HSE06 predicts that lithium tantalum bismuth oxide (Li2TaBiO6) (space group R3, no. 146) has a theoretical band gap of 3.00 eV.

N12 gives FeSi (space group Pm-3m) (-1.5% uniaxial strain along [001], other dimensions held) (remark: doubtful) a mean Fermi velocity of 1.760 10⁵ m/s.